Computed values

Crystal; Symmetry; System; Functional; Remark; Mean electron mass [electron masses]
C7H7NO2Se4; P2_1/c, no. 14; lattice parameters set to C7H7NO2S4 values; HSE06+D3; doubtful; 2.24
Rb2CaSe2O8; R-3m, no. 166; (0001) biaxial strain, ε_∥ = -2.25%, ε_⊥ = 0; DFT-PBEsol; -; 0.50
C2H8ClN5O; P-1, no. 2; uniaxial [001] strain of -3%; r2SCAN+D3(BJ); doubtful; 4.46
Mg4ZnSeTe4; Cm, no. 8; +1.5% biaxial strain parallel to (001); DFT-r2SCAN; -; 0.19